According to r2SCAN, with a whole hole, La(CN2)F (Cmcm, orthorhombic) (element: F, hole: whole) has a F K-edge E_0 (first inflection, FCH) of 686.1 eV, a full-core-hole first-peak position in F 1s XAS of 686.6 eV, a full-core-hole (FCH) F 1s photoabsorption cross section at the lowest-energy peak of 0.390 Mb and a photon energy of the most intense F 1s NEXAFS resonance with a full core hole of 688.1 eV.